## barium nickel sulfide (BaNiS₃) in #194
r2SCAN results
mass density: 4.471 g/cm3
nearest-neighbor distance averaged over all atoms: 2.486 Å
cell length a: 6.608 Å
lattice parameter c: 5.739 Å
mean distance d_avg of the 6 nearest atoms from the Ni site: 2.281 Å

## Ti-Rh-Cu-Al compound Ti₃Rh₂Cu₂Al in #25
PBEsol results
mass density: 7.349 g/cm3
nearest-neighbor distance averaged over all atoms: 2.495 Å
cell length a: 4.280 Å
b lattice parameter: 4.361 Å
lattice parameter c: 6.094 Å
mean distance d_avg of the 14 nearest atoms from the Rh site: 2.805 Å

## niobium chromium carbide (NbCr₃C₄) in #221, (001) biaxial strain, ε = -1%
PBEsol results
mass density: 6.863 g/cm3
nearest-neighbor distance averaged over all atoms: 2.071 Å
shortest Cr–neighbor distance in the first coordination shell: 2.071 Å
distance from Cr to its farthest first-shell neighbor: 2.095 Å
out-of-plane strain normal to (001): 0.164 %

## Ta-Co compound TaCo₃ in #139
PBEsol results
mass density: 12.79 g/cm3
nearest-neighbor distance averaged over all atoms: 2.534 Å
cell length a: 3.599 Å
lattice parameter c: 14.34 Å
mean distance d_avg of the 12 nearest atoms from the Co site: 2.542 Å
measured: TaCo3 (α, Cu3Au type, Pm-3m): density = 12.25 g/cm³ (X-ray density, metastable phase, X-ray diffraction)

## In2AlSb2As in Cm
r2SCAN results
mass density: 5.164 g/cm3
nearest-neighbor distance averaged over all atoms: 2.601 Å
cell length a: 14.65 Å
b lattice parameter: 4.442 Å
lattice parameter c: 6.274 Å
β (conventional cell): 115.0 degrees

## zinc titanium hydride (ZnTiH₆) in #225
PBEsol results
mass density: 2.216 g/cm3
nearest-neighbor distance averaged over all atoms: 1.747 Å
cell length a: 7.098 Å
mean distance d_avg of the 2 nearest atoms from the H site: 1.774 Å

## ZrW3O8 in Cm
r2SCAN results
mass density: 8.266 g/cm3
nearest-neighbor distance averaged over all atoms: 1.948 Å
cell length a: 12.36 Å
b lattice parameter: 4.043 Å
lattice parameter c: 6.578 Å
β (conventional cell): 109.6 degrees

## H₄PbAsCl₃ in #146
PBEsol results
mass density: 3.620 g/cm3
nearest-neighbor distance averaged over all atoms: 1.950 Å
cell length a: 7.838 Å
lattice parameter c: 10.15 Å
mean distance d_avg of the 4 nearest atoms from the As site: 1.516 Å

## Hf4Mo3 in R-3m
r2SCAN results
mass density: 12.64 g/cm3
nearest-neighbor distance averaged over all atoms: 2.817 Å
cell length a: 4.625 Å
lattice parameter c: 21.32 Å
mean distance d_avg of the 8 nearest atoms from the Hf site: 2.914 Å

## calcium tin oxide (Ca₂SnO₄) in #62
r2SCAN results
mass density: 3.981 g/cm3
nearest-neighbor distance averaged over all atoms: 2.067 Å
cell length a: 11.56 Å
b lattice parameter: 6.822 Å
lattice parameter c: 5.560 Å
mean distance d_avg of the 4 nearest atoms from the Sn site: 1.971 Å

## magnesium scandium molybdenum oxide (Mg₂ScMoO₆) in #12
PBEsol results
mass density: 4.338 g/cm3
nearest-neighbor distance averaged over all atoms: 1.981 Å
cell length a: 9.206 Å
b lattice parameter: 5.553 Å
lattice parameter c: 5.156 Å
β (conventional cell): 124.0 degrees

## Re₂TiS₄Se₂ in #156
r2SCAN+D3(BJ) results
mass density: 6.517 g/cm3
nearest-neighbor distance averaged over all atoms: 2.439 Å
cell length a: 3.334 Å
lattice parameter c: 18.70 Å
mean distance d_avg of the 6 nearest atoms from the Ti site: 2.526 Å

## Sn₃Ge₇C₆ in #160
r2SCAN results
mass density: 6.010 g/cm3
nearest-neighbor distance averaged over all atoms: 2.086 Å
cell length a: 3.359 Å
lattice parameter c: 79.44 Å
mean distance d_avg of the 4 nearest atoms from the C site: 1.993 Å

## Y₃As₂Bi in #164, P3m1 chemical order, 33% hetero-pairs
r2SCAN results
mass density: 6.463 g/cm3
nearest-neighbor distance averaged over all atoms: 2.955 Å
cell length a: 4.207 Å
lattice parameter c: 20.97 Å

## Pb₂SiGe₂ in #8
r2SCAN results
mass density: 6.789 g/cm3
nearest-neighbor distance averaged over all atoms: 2.541 Å
cell length a: 22.67 Å
b lattice parameter: 4.227 Å
lattice parameter c: 6.224 Å
β (conventional cell): 105.4 degrees

## CoIrSi in P63/mmc
r2SCAN results
mass density: 12.94 g/cm3
nearest-neighbor distance averaged over all atoms: 2.395 Å
cell length a: 3.939 Å
lattice parameter c: 5.332 Å
mean distance d_avg of the 14 nearest atoms from the Ir site: 2.640 Å

## palladium nickel silicide (PdNiSi) in #129
r2SCAN results
mass density: 8.498 g/cm3
nearest-neighbor distance averaged over all atoms: 2.320 Å
cell length a: 3.534 Å
lattice parameter c: 6.045 Å
mean distance d_avg of the 13 nearest atoms from the Pd site: 2.774 Å

## TiNi4In3 in I4/mmm
r2SCAN results
mass density: 8.906 g/cm3
nearest-neighbor distance averaged over all atoms: 2.635 Å
cell length a: 4.355 Å
lattice parameter c: 12.33 Å
mean distance d_avg of the 12 nearest atoms from the Ni site: 2.790 Å

## cobalt platinum nickel silicide (CoPtNi₂Si₄) in #38, Amm2 chemical order, 50% hetero-pairs
r2SCAN results
mass density: 8.355 g/cm3
nearest-neighbor distance averaged over all atoms: 2.292 Å
cell length a: 5.166 Å
b lattice parameter: 5.181 Å
lattice parameter c: 14.37 Å

## AuSO₄ in #82
r2SCAN results
mass density: 6.108 g/cm3
nearest-neighbor distance averaged over all atoms: 1.597 Å
cell length a: 6.008 Å
lattice parameter c: 4.414 Å
mean distance d_avg of the 4 nearest atoms from the Au site: 2.170 Å

## BaLaFeAsO6 in Cm
r2SCAN results
mass density: 6.787 g/cm3
nearest-neighbor distance averaged over all atoms: 2.017 Å
cell length a: 9.662 Å
b lattice parameter: 5.595 Å
lattice parameter c: 5.541 Å
β (conventional cell): 124.7 degrees

## Ta₂WS₄Se₂ in #156
r2SCAN+D3(BJ) results
mass density: 7.536 g/cm3
nearest-neighbor distance averaged over all atoms: 2.487 Å
cell length a: 3.314 Å
lattice parameter c: 19.27 Å
mean distance d_avg of the 6 nearest atoms from the Ta site: 2.465 Å

## wolframite-type NbScO₄
r2SCAN results
mass density: 4.781 g/cm3
nearest-neighbor distance averaged over all atoms: 1.944 Å
cell length a: 4.828 Å
b lattice parameter: 5.695 Å
lattice parameter c: 5.101 Å
β (conventional cell): 91.13 degrees

## C₂H₄N₂S₂ in #14
HSE06+D3 results
mass density: 1.589 g/cm3
nearest-neighbor distance averaged over all atoms: 1.175 Å
cell length a: 4.003 Å
b lattice parameter: 7.910 Å
lattice parameter c: 8.320 Å
β (conventional cell): 107.6 degrees

## Sc-Rh-Pt compound Sc₅RhPt₄ in #123
r2SCAN results
mass density: 10.48 g/cm3
nearest-neighbor distance averaged over all atoms: 2.830 Å
cell length a: 3.281 Å
lattice parameter c: 16.31 Å
mean distance d_avg of the 8 nearest atoms from the Pt site: 2.842 Å

## Pb₂STe in #12
HSE06 results
mass density: 7.859 g/cm3
nearest-neighbor distance averaged over all atoms: 3.069 Å
cell length a: 7.635 Å
b lattice parameter: 4.409 Å
lattice parameter c: 7.642 Å
β (conventional cell): 109.5 degrees

## Ti-Ru-Al compound TiRu₂Al₅ in #8
r2SCAN results
mass density: 5.359 g/cm3
nearest-neighbor distance averaged over all atoms: 2.596 Å
cell length a: 19.18 Å
b lattice parameter: 2.900 Å
lattice parameter c: 4.334 Å
β (conventional cell): 98.28 degrees

## Au6InAl in P4/mmm
r2SCAN results
mass density: 15.60 g/cm3
nearest-neighbor distance averaged over all atoms: 2.866 Å
cell length a: 4.139 Å
lattice parameter c: 8.225 Å
mean distance d_avg of the 12 nearest atoms from the Au site: 2.921 Å

## GaInLi₂Se₂Te₂ in #5
PBEsol results
mass density: 4.608 g/cm3
nearest-neighbor distance averaged over all atoms: 2.535 Å
cell length a: 8.699 Å
b lattice parameter: 11.66 Å
lattice parameter c: 6.025 Å
β (conventional cell): 133.8 degrees

## Ge₂AlTaO₆ in #148, R3̄ chemical order, 100% hetero-pairs
rev-vdW-DF2 results
mass density: 5.253 g/cm3
nearest-neighbor distance averaged over all atoms: 1.942 Å
cell length a: 5.005 Å
lattice parameter c: 39.27 Å

## wolframite-type MoNiO₄
r2SCAN results
mass density: 5.761 g/cm3
nearest-neighbor distance averaged over all atoms: 1.864 Å
cell length a: 4.572 Å
b lattice parameter: 5.668 Å
lattice parameter c: 4.865 Å
β (conventional cell): 90.84 degrees

## Fe5CoPd6 in Immm
r2SCAN results
mass density: 9.928 g/cm3
nearest-neighbor distance averaged over all atoms: 2.656 Å
cell length a: 3.800 Å
b lattice parameter: 7.474 Å
lattice parameter c: 11.50 Å
mean distance d_avg of the 12 nearest atoms from the Pd site: 2.680 Å